DFT results

[RPBE] Ti substituting Al at the metastable Σ5 (310)[001] symmetrical tilt grain boundary of θ-CuAl₂, 0.91 nm² per solute atom (remark: not checked against measurements): segregation energy from a substitutional site in bulk CuAl2 (negative if bound) (most stable site) = -0.73 eV